rev-vdW-DF2 gives CH2CF2 adsorbed on Ir(100) a minimum adsorbate–surface C–Ir distance of 2.10 Å, a C-H bond length of the adsorbed species of 1.10 Å, a C–C bond length in the adsorbate of 1.50 Å and a C-F bond length of the adsorbed species of 1.38 Å.